crystal & system & method & remark & result \\
\hline
zircon-type HfSiO$_{4}$ & Si-vacancy pair (Si$_{\mathrm{Hf}}$–Vac$_{\mathrm{O}}$), q = +2, point group Cs & PBEsol at r2SCAN's lattice & - & average Si–O bond length (6 bonds of the defect Si, 96-site supercell) 1.880 Å \\
bixbyite In$_{2}$O$_{3}$ & Si-for-In substitution, charge state +1, S$_{6}$ symmetry & RPBE at r2SCAN's lattice & further local modes may be missing & mean Si–O distance (defect Si to 6 O neighbours) 1.865 Å \\